Calculated properties

At the r²SCAN level, W_Ti in HfZrTiN₃ in P3m1, #156 (1/4 substitution) shows a lattice parameter a of 3.167 Å, a unit cell dimension c of 7.659 Å, a mean distance between the dopant and its 6 nearest neighbours of 2.220 Å and a lattice volume change on a per-atom basis of 0.114 %.
According to r²SCAN, KLaSiS₄ in P2₁/m, #11 has a lattice parameter a of 6.612 Å, a b lattice parameter of 6.617 Å, a unit cell dimension c of 8.710 Å and a cell angle beta (conventional cell) of 107.1 deg.